## CdI2-type hafnium disulfide, H_i
DD-RSH-CAM results
distance between H and its nearest neighbor S in the +1 charge state: 1.36 Å
distance between H and its nearest neighbor Hf in the -1 charge state: 2.03 Å